Calculated properties

Ca2Cu4AsP3 [P-4m2] | r²SCAN | mean imaginary part of the interband dielectric function from 800 to 2500 nm 15
PtNiSr₂O₆ [P2₁/c] | r²SCAN+U | Ni magnetic moment 1.72 μB | Pt magnetic moment 0.63 μB
Ta₂Ca₂O₇ [C2/m] | r²SCAN | modulus of rigidity 32.3 GPa | Young's modulus E 87.3 GPa | Poisson's ratio ν 0.35 | ρ 5.22 g/cm³ | bulk modulus 90.6 GPa | universal anisotropy index A^U 1.5
Zn₂PtCaSi [Imm2] | r²SCAN | calcium electric field gradient (Vzz) -0.13 ×10²¹ V/m² | η of the EFG at Ca 0.55 | modulus of the calcium nuclear quadrupole coupling e²Qq/h 0.126 MHz | position of the highest-frequency peak in the calcium NQR spectrum 0.026 MHz | silicon electric field gradient (Vzz) -1.08 ×10²¹ V/m² | η of the EFG at Si 0.42